Simulation summary

Task: estimate the DFT-PBEsol result for a neutral Sn vacancy defect (14-fold site) in Nb-Sn compound Nb4Sn3 in I4/mmm (supercell of 35 atoms).
Answer: DOS within ~0.4 eV of E_F 0.628 states/eV per atom

Task: estimate the PET-OMat-S (machine-learned potential) result for a neutral Ag self-interstitial in Mg-Y-Ag compound MgY2Ag in Fm-3m (32-atom cell, chemical potentials of the pure elements) (remark: doubtful).
Answer: formation enthalpy 0.92 eV